Simulation summary

ωB97M-V//ωB97X-D3(BJ) run on gas-phase dissociative ionization e⁻ + SiMe3(dmae) → SiMe3⁺ + dmae + 2 e⁻, dmae: 2-dimethylaminoethoxo (remark: not checked against measurements) finished: thermochemical threshold energy at 0 K = 11.15 eV
PBE0-D3(BJ)//ωB97X-D3(BJ) run on reaction CClBr2(g) + e⁻ → CClBr⁻(g) + Br(g) (remark: not checked against measurements) finished: thermochemical threshold energy at 0 K = 0.63 eV
ωB97M-V//ωB97X-D3(BJ) run on gas-phase dissociative electron attachment e⁻ + SnH3Me → SnH2Me + H⁻ (remark: not checked against measurements) finished: thermochemical threshold energy at 0 K = 2.46 eV
r2SCAN-D4//ωB97X-D3(BJ) run on gas-phase ion-pair formation e⁻ + TiF4(OMe2) → TiF3(OMe2)⁺ + F⁻ + e⁻ (remark: not checked against measurements) finished: thermochemical threshold energy at 0 K = 9.13 eV
B2GP-PLYP-D3(BJ)//ωB97X-D3(BJ) run on the gas-phase dissociative ionization e⁻ + GeF(NH2)2 → GeF(NH2)⁺ + NH2 + 2 e⁻ (remark: not checked against measurements) finished: thermochemical threshold energy at 0 K = 11.00 eV
B2GP-PLYP-D3(BJ)//ωB97X-D3(BJ) run on NBr⁺ + Cl + 2e⁻ channel in electron ionization of gaseous NClBr (remark: not checked against measurements; spin-contaminated) finished: thermochemical threshold energy at 0 K = 12.59 eV
B2GP-PLYP-D3(BJ)//ωB97X-D3(BJ) run on reaction BiI3(g) + e⁻ → BiI2(g) + I⁻(g) (remark: not checked against measurements) finished: thermochemical threshold energy at 0 K = -0.94 eV
B2GP-PLYP-D3(BJ)//ωB97X-D3(BJ) run on the gas-phase dissociative ionization e⁻ + Pt(acac) → Pt⁺ + acac + 2 e⁻, acac: acetylacetonato (remark: not checked against measurements; includes a large, rough spin-orbit shift) finished: thermochemical threshold energy at 0 K = 11.89 eV
PBE0-D3(BJ)//ωB97X-D3(BJ) run on gas-phase dissociative attachment (e + IrO(OH)2 → OH + IrO(OH)⁻) (remark: not checked against measurements) finished: thermochemical threshold energy at 0 K = 1.13 eV
r2SCAN-D4//ωB97X-D3(BJ) run on gas-phase dissociative electron attachment e⁻ + GeCl4(NMe3) → GeCl4⁻ + NMe3 (remark: not checked against measurements) finished: thermochemical threshold energy at 0 K = -1.83 eV
CCSD(T)//ωB97X-D3(BJ) run on gas-phase dissociative electron attachment e⁻ + InMeF → InF + CH3⁻ (remark: not checked against measurements) finished: thermochemical threshold energy at 0 K = 0.38 eV
B2GP-PLYP-D3(BJ)//ωB97X-D3(BJ) run on the gas-phase dissociative electron attachment e⁻ + GaOBr → GaBr⁻ + O (remark: not checked against measurements) finished: thermochemical threshold energy at 0 K = 2.92 eV